1. tetragonal CuSrSeF [P4/nmm], (001) biaxial strain, ε = -1.5%: CHGNet 0.3.0 (machine-learned potential) energy relative to the unstrained cell 1.616 meV/atom, mean in-plane stress, positive in tension -0.915 GPa
2. trigonal Sn₂CaS₃ [P-3m1]: r2SCAN onset of strong absorption (10 per μm) 2.054 eV, reflectance at 589 nm 37.88 %, refractive index at 589 nm 4.132, extinction coefficient at 589 nm 0.517, refractive index at 193 nm 1.135, extinction coefficient at 193 nm 1.995